Simulation summary

LC-ωPBE-D3(BJ)/SMD//B3LYP-D4 gives the aqueous cleavage of the Si-O bond of Si(OH)2-O in the ring Si(OH)2O(Si(OH)2O) (a cluster model of strained SiO2) by HF with H3O⁺ (associative mechanism, 3 additional explicit waters, preformed etchant complex at 1 mol/L) (remark: this method missed its lab check) a G_rel of the intermediate (adduct, 25 °C, separated reactants as reference) of -7.5 kJ mol⁻¹.
transition-state theory on HSE06-D3(BJ)//r²SCAN+rVV10 predicts that the reaction O-H* + SnEt4 → O-SnEt3* + C2H6 (first ligand exchange) on hydroxylated rutile SnO2(110) with 4.7 on-top OH and 4.7 bridging OH per square nanometre (1.29 nm² simulation cell) (remark: r2SCAN+rVV10 missed its lab check on barriers; other bonds change too; sensitive to the slab's thickness) has a log₁₀ of the first-order rate constant for reaction from the adsorbed state, in s⁻¹, at 100 °C of -2.1, a log₁₀ of the first-order rate constant for reaction from the adsorbed state, in s⁻¹, at 200 °C of 1.0, a log₁₀ of the first-order rate constant for reaction from the adsorbed state, in s⁻¹, at 300 °C of 3.1 and a log₁₀ of the first-order rate constant for reaction from the adsorbed state, in s⁻¹, at 400 °C of 4.5.
rev-vdW-DF2 gives an ordered monolayer of the alkyne C14H26 (R-C≡CH → RCC* + ½ H2, R = dodecyl) on bare Au(111) (4.58 molecules per nm², 1 per cell) (remark: not checked against measurements; without the herringbone reconstruction) a grafting energy per molecule from the vapour onto the ungrafted surface (favourable when negative) of -0.74 eV, a monolayer formation energy per unit area from the uncoated surface and the gas (negative if favourable) of -3.4 eV/nm² and a work function of the surface without the monolayer of 5.44 eV.
r²SCAN predicts that an O vacancy near the interface of HfO2/SiO2 on Si(001) (1.8 Å into the amorphous HfO2 from interface 3, the second interface of SiO2 with HfO2, at a site bonded to 3 Hf) (remark: one site in one model; a lower structure may be missing; the same calculation in HSE06 missed its lab check) has an effective electron correlation energy, U_eff, of the defect in charge state +1 of 0.35 eV.
binary-encounter-Bethe (BEB) theory on G0W0 levels//ωB97X-D3(BJ) gives gaseous EtPO3H2 (name: ethylphosphonic acid) (remark: not checked against measurements) a total ionization cross section at an incident electron energy of 12 eV of 0.112 Å², a total ionization cross section at an incident electron energy of 15 eV of 1.07 Å², a total ionization cross section at an incident electron energy of 20 eV of 3.83 Å², a total ionization cross section at an incident electron energy of 30 eV of 8.34 Å², a total ionization cross section at an incident electron energy of 50 eV of 12.5 Å² and a total ionization cross section at an incident electron energy of 70 eV of 13.8 Å².
TASK on r²SCAN+rVV10 geometries predicts that F-doped 2H-MoS2 (P63/mmc, 6.25% of S sites substituted, 2.3×10²¹ cm⁻³) (bulk layered host, neutral dopants in periodic supercell geometry, lattice held at undoped r2SCAN+rVV10 values, site sym. m, w/o SOC) (remark: not checked against measurements; another form is close in energy, and other methods may prefer it) has a theoretical mean position of the second-lowest majority-spin-channel impurity band within the gap with respect to the valence-band top of 1.20 eV, a theoretical lowest energy of the second-lowest majority-spin impurity band in the forbidden gap, measured from the valence-band maximum of 0.92 eV, a theoretical top of the second-lowest in-gap impurity band (majority spin) vs. VBM of 1.55 eV, a filling of the second-lowest majority-spin dopant-induced band in the gap of 0.0 %, an on-site F contribution to the second-lowest majority-channel impurity band in the forbidden gap of 5 % and a projection of the second-lowest majority-spin in-gap impurity band onto the atoms adjacent to F of 77 %.
harmonic transition-state theory on r²SCAN+rVV10//rev-vdW-DF2 gives the reaction Al(hfac)I* → Al(hfac)* + I* on Al/Cu-terminated θ-CuAl2(101) (hfac: hexafluoroacetylacetonate) (remark: the same calculation in rev-vdW-DF2 missed its lab check on barriers) a lg(k_fwd/s⁻¹) at 200 °C of 10.6, a lg(k_fwd/s⁻¹) at 300 °C of 11.0, a lg(k_fwd/s⁻¹) at 400 °C of 11.2 and a common logarithm of the rate constant of the back reaction in s⁻¹ per site, at 300 °C and unit coverages of 10.4.
r²SCAN+rVV10//rev-vdW-DF2 predicts that SiH3 adsorbed on Ru(0001) already carrying 11.8 F adatoms per square nanometre (periodic surface cell of 1.02 square nanometres) (remark: the same calculation in rev-vdW-DF2 missed its lab check on clean surfaces; an adsorbed state may be short-lived) has a formation energy relative to SiH4(g) and H2(g) of -0.96 eV and a change in adsorbate binding energy from the clean surface (positive = weakened, negative = strengthened) of 2.03 eV.
ωB97M-V/SMD//B3LYP-D4 predicts that water attack on the Si-O bond of Si(C6H5)(OH)2-OSiH3 that cleaves it with H3PO4 assistance, in aqueous solution (cluster model of a low-k dielectric or silane monolayer) (microsolvated by 3 extra waters, 1 mol/L etchant, associative route) (remark: this method missed its lab check) has a ΔG(separated reactants → reactant complex) at 25 °C of 24.0 kJ mol⁻¹, a free energy of the Si–O bond-forming transition state TS1 relative to the isolated reactants at 25 °C of 71.7 kJ mol⁻¹, a free-energy difference at 25 °C (first intermediate, an adduct, minus separated reactants) of 63.1 kJ mol⁻¹, a Gibbs energy ΔG of the 2nd intermediate (addition complex) relative to the infinitely separated reactants at 25 °C of 87.7 kJ mol⁻¹ and a ΔG of the product complex vs. separated reactants (25 °C) of 35.8 kJ mol⁻¹.
PW6B95-D3(BJ)//ωB97X-D3(BJ) predicts that the gas-phase insertion Pt(CH3)3Cp + SiHCl → Pt(SiHClCH3)(CH3)2Cp (remark: the same calculation in ωB97M-V missed its lab check on transition metals' reaction enthalpies) has a ΔrH(298 K) of -334.5 kJ mol⁻¹.
optB86b-vdW on r²SCAN geometries predicts that Co migration by the vacancy mechanism in Pd2Si in P-62m (on Pd's site, paired with a vacancy of Pd) (remark: not checked against measurements) has an impurity–vacancy binding energy (positive if attractive) of 0.16 eV.
DLPNO-CCSD(T)/CBS//B3LYP-D4 plus ωB97M-V/SMD solvation with no outer waters and a literature proton hydration energy predicts that the formation of [Hg(C2H8N2)(OH)(H2O)]⁺(aq) from [Hg(C2H8N2)(H2O)3]²⁺(aq) with release of H⁺ and H2O into solution (ligand, in any protonation state: ethylenediamine) (remark: the same calculation in ωB97M-V/SMD missed its lab check; the method's mean absolute error on like measurements is 4.4 log units) has a dissociation constant (pKa, 25 °C) of -1.8.
r²SCAN gives an O atom (of a hydroxyl; neighbours Ga at 1.93 Å (which has 3 O), In at 2.27 Å (6 O), Zn at 2.28 Å (5 O); H at 1.004 Å; 1.0 Å from the defect) at interstitial H (charge -1; as a hydroxyl; nearest metals Zn at 2.5 Å, In at 2.6 Å, In at 2.6 Å, Ga at 2.6 Å and In at 2.9 Å) in In-Ga-Zn oxide (amorphous, 3:1:1 metal atomic ratio) (remark: such values missed their lab check; a learned potential made the glass; metals trap two of the electrons, and in HSE06 such forms are almost never as stable as charge +1; includes a lasting rearrangement of the glass) an electric quadrupole coupling constant C_Q of the O-17 nucleus of -4.14 MHz and a ηQ of 0.55.
r²SCAN gives the P–Be complex (P_Si–Be_Si) in 4H-SiC (4H polytype, charge 0, C1 symmetry, local vibrational mode: the 3rd highest of 3, mainly a stretch of C-Be, in a phonon gap) a fraction of the mode's kinetic energy on a C atom 1.78 Å from the defect's P atom of 0.51, a KE(defect Be)/KE(mode) of 0.19, a fraction of the mode's kinetic energy on a C atom 1.84 Å from the defect's Be atom of 0.06, a fraction of the mode's kinetic energy on a C atom 1.84 Å from the defect's P atom of 0.03, a KE(defect P)/KE(mode) of 0.02 and a fraction of the mode's kinetic energy on a C atom 1.83 Å from the defect's P atom of 0.02.
DD-RSH-CAM gives interstitial Pd in YAG (Y3Al5O12) in Ia-3d (remark: a lower state may be missing; less sure for a partly filled d or f shell; the host's gap may be too wide; this method missed its lab check) a charge-state transition level (3+/2+) referenced to the VBM of 1.86 eV, a charge-state transition level (3+/2+) under the CBM of 6.22 eV, a charge-state transition level (2+/+) referenced to the VBM of 3.55 eV, a charge-state transition level (2+/+) under the CBM of 4.53 eV, a charge-state transition level (+/0) referenced to the VBM of 4.88 eV and a charge-state transition level (+/0) under the CBM of 3.20 eV.
r²SCAN on HSE06 geometries gives the Ti–Si complex (Ti_Hf–Si_Hf) in HfO2 in Pca2_1, No. 29 (charge -3, spin 3/2, about C1 symmetry, nucleus: Ti with 7 O at 2.19 to 2.40 Å, part of the defect and with the most spin) (remark: transition-metal guests' couplings missed their lab check; a state with opposed spins is lower; the ground state is unsure; much of the isotropic part may be the PAW potential's error; the electron may be partly the host's own; the orbital term is left out, and may be large; in a test radical the isotropic part was over 25% off the all-electron value) a ⁴⁷Ti Fermi contact term a_iso of 13.4 MHz.